When an O atom (neighbours Ga at 1.81 Å (which has 4 O), In at 2.06 Å (6 O), In at 2.10 Å (5 O)) in InGaZnO4 with an amorphous structure (quenched sample no. 8, free of defects, convolved with a 1 eV broadening function, energies calibrated on the observed peak of ZnO) is calculated with LAK with a full core hole on r2SCAN geometries (remark: such values missed their lab check; a learned potential made the glass), the O K-edge XANES onset energy at σ = 0.25 Mb is 531.92 eV, the O K-edge XAS intensity-weighted average energy (IWAE, 528–548 eV) is 538.76 eV, the energy of the 1st of 3 peaks in the oxygen K-edge X-ray absorption spectrum is 533.2 eV, the energy of the 2nd of 3 peaks in the O K-edge XANES is 536.1 eV and the O K-edge absorption peak energy (3rd of 3 peaks) is 538.7 eV.